Simulation summary

formula	space group	system	functional	remark	result
AlGaInSb3	Imm2, orthorhombic	V_Al defect	r2SCAN+rVV10 with HSE06 band edges	-	no. of unpaired electrons for defect charge 0 1; no. of unpaired electrons for defect charge -2 1; no. of unpaired electrons for defect charge -3 0.00
Re3S4Br	P21/c, monoclinic	(010) slab, S termination above S and ReBr	r2SCAN	-	surface energy σ 0.29 J/m^2
Cr3Ge	Pm-3n, cubic	(211) slab, Cr termination above CrGe	r2SCAN	-	average surface stress (fxx + fyy)/2 (positive in tension) -0.7 N/m
Ba4Ti3O10	Fmm2	(110) surface, ending in half a plane of O over half a plane of O, BaO, Ti, half a plane of O and BaO, from the bulk band edges	HSE06	-	electron affinity 2.50 eV
LaCoGe3	I4mm	(101) surface, ending in Ge over Ge and Co	r2SCAN	-	work function φ 4.74 eV
Sc2O3	Ia-3	Ca migration by the interstitial mechanism, bixbyite, charge +2	HSE06	-	three-dimensional migration energy 2.25 eV
MgMn2O4	Cm	(110) surface, ending in half a plane of Mn over Mg, from the bulk band edges	r2SCAN+U	-	valence band maximum below the vacuum level 3.67 eV
tetragonal ZrO2	-	Co_Zr defect	HSE06	further charges may be stable	zero-phonon line for electron capture in charge state -1 3.69 eV; relaxation energy for electron capture in charge state -1 1.17 eV; average phonon energy for electron capture in charge state -1 65 meV; S (Huang–Rhys, lower bound) for e⁻ capture at q = -1 18.2; classical electron capture barrier for charge state -1 1.34 eV; emission maximum assuming radiative electron capture by a center of charge -1 2.51 eV
rhombohedral B13N2	-	(21-31) slab, 2 B termination above B	r2SCAN	-	work function φ 4.54 eV
wurtzite ZnO	-	Ag_Zn–V_Zn pair	r2SCAN	-	binding energy for Ag_Zn^{×} + V_Zn^{•} -> (Ag_Zn–V_Zn)^{•} (energy cost of separating the pair) 0.38 eV; binding energy for Ag_Zn^{×} + V_Zn^{×} -> (Ag_Zn–V_Zn)^{×} (energy cost of separating the pair) 0.55 eV; binding energy for Ag_Zn^{×} + V_Zn′ -> (Ag_Zn–V_Zn)′ (energy cost of separating the pair) 0.61 eV; binding energy for Ag_Zn^{×} + V_Zn′′ -> (Ag_Zn–V_Zn)′′ (energy cost of separating the pair) 0.47 eV; binding energy for Ag_Zn′ + V_Zn′′ -> (Ag_Zn–V_Zn)′′′ (energy cost of separating the pair) -0.63 eV
Zn2K3F7	I4/mmm, tetragonal	(001) slab, F termination above K, from the bulk band edges	r2SCAN	-	valence band maximum below the vacuum level 5.64 eV
Sc2Ge1.8Si0.2O7	C2/m	random alloy	r2SCAN	-	ΔEf -2.83 eV per atom
MnSb2F12	P-1, triclinic	(010) slab, a half layer of F termination above Sb, a half layer of F and Mn, from the bulk band edges	r2SCAN+U+rVV10	-	electron affinity 6.11 eV
SnCa2Se3	Immm, orthorhombic	(011) slab, a half layer of Sn termination above Se	r2SCAN+rVV10	-	calculated Eg(surface) 1.44 eV
Cu2Mg2Sr3P4	P-3m1, trigonal	(10-10) slab, a half layer of Sr termination above MgCuP2	r2SCAN	The ionisation energy lies outside the usual range, so it may be wrong	surface energy σ 1.10 J/m^2
ordered Sc0.25Al0.75N	Cm, monoclinic	excess electron self-trapped as a small polaron	r2SCAN	-	polaron self-trapping energy 0.18 eV; depth of the level below the bottom of the conduction band 0.99 eV; lattice distortion energy 0.81 eV
anatase TiO2	I41/amd	N on O's site next to a vacancy of O	HSE06	N_O–v_O(+1) is lower with its parts further apart; a level of N_O–v_O may be missing	spin magnetic moment in the +1 charge state 0 μB
ordered Ga0.25Al0.75Sb	P-43m, cubic	excess electron self-trapped as a small polaron	r2SCAN+rVV10	no self-trapped carrier was found	polaron self-trapping energy 0.00 eV
LN-type TiZnO3	-	(11-20) slab, a half layer of O termination above a half layer of O and O, from the bulk band edges	r2SCAN	-	electron affinity 3.57 eV
In2Ba3O5F2	I4/mmm, tetragonal	-	r2SCAN	-	ΔEf -2.79 eV per atom
ordered Mg0.4Cd0.6Se	I-4m2, tetragonal	Li_Mg defect, in the growth that favours it most	r2SCAN+rVV10 with HSE06 band edges	further charges may be stable	formation energy at the VBM for charge state +1 1.12 eV; formation energy at the VBM for charge state 0 1.09 eV; formation energy at the VBM for charge state -1 1.49 eV
BaAgSeF	P4/nmm	interstitial H	HSE06	-	(+/-) level relative to the valence band maximum 1.49 eV; (+/-) level's depth below the conduction band minimum 0.78 eV
4H-SiC	-	interstitial Pt (Pt_i) diffusion, q = +2	r2SCAN	-	migration energy in the (0 0 1) plane 1.91 eV; activation barrier for 3D migration (upper bound) 2.95 eV
PbxSr1−xTe (x = 0.257)	Fm-3m, cubic	random mixed crystal	r2SCAN+rVV10	-	V/N 36.4 Å3/atom
ordered Ga0.25Al0.75N	Pmn21, orthorhombic	N_Al defect, site 2a at 0 0.83 0.5	r2SCAN with HSE06 band edges	-	no. of unpaired electrons for defect charge -4 0.00
Dy2Be2GeO7	P-421m	(100) surface, ending in O over Dy	r2SCAN	-	surface relaxation Δz of the outer O atoms (relative to the slab center, outward positive) 0.12 Å
wurtzite AlSb	-	neutral V_Al defect, Al-rich	r2SCAN+rVV10	-	formation energy without structural relaxation 3.15 eV
PdBe5	F-43m	(100) surface, ending in half a plane of Be over 2 Be	r2SCAN	-	surface energy σ 2.51 J/m^2
GeBr2F10	P21/c, monoclinic	(001) slab, a half layer of F termination above a half layer of F, Br, F, F, a half layer of F, F, Ge, F, a half layer of F and F	r2SCAN+rVV10	-	surface energy σ 0.17 J/m^2
Ag2TeO3	P21/c	(011) surface, ending in O over Te	r2SCAN	-	surface energy σ 0.27 J/m^2
BaAg2GaSn	Imm2	(001) surface, ending in half a plane of Ag over Ba and, on the other side, ending in half a plane of Ag over Sn	r2SCAN	-	average surface energy 0.78 J/m^2; mean tensile surface stress τ (in-plane average) 0.6 N/m
Y2MnO4(AsO4)	I-4m2	(110) surface, ending in 2 O over YMn, from the bulk band edges	r2SCAN+U	-	electron affinity 5.23 eV